Crystal  Symmetry  System  Method  Atomic volume [Å^3/atom]
La4Bi3Te  P2/c, No. 13  +0.5% biaxial strain in the (100) plane  MACE-MPA-0 (machine-learned potential)  36.7
LuBiO4  P21/c  -1% uniaxial strain along [001]  PBEsol  12.9
Ti2Nb3Co5  P4/mmm, No. 123  -  PBEsol  13.2
Ag6SeO6  R-3  +1% biaxial strain in the (11-20) plane  PET-OMat-S (machine-learned potential)  14.6
hafnium ditelluride (HfTe2)  P63mc, No. 186  +1.6% biaxial strain in the (0001) plane  rev-vdW-DF2  31.1
In5AlN4P2  P3m1  +2% uniaxial strain along [11-20]  PBEsol  17.6
YTi2Ir2  I4/mmm  -  PBEsol  18.8
Nb3Ge2  P4/mbm, No. 127  -  PBEsol  16.4
Cd2SnSe3S  Cm, No. 8  Cm order with 50% unlike pairs  PBEsol  26.9
Cu6Sn  R-3m, No. 166  +1.5% biaxial strain in the (10-10) plane  PBEsol  12.9
Zr8W  I4/mmm, No. 139  -  PBEsol  21.2
PtBiSn6  R-3, No. 148  -  HSE06  27.2
Ti3Nb3Ir2  Pmm2, No. 25  -  PET-OMat-S (machine-learned potential)  16.6
TaW2Mo5  P42/mmc  -  MS1  15.8
PbSrSTe  R3m  -  r²SCAN  31.7
Ca2Pd3AgSn4  P-4m2  -  PBEsol  22.2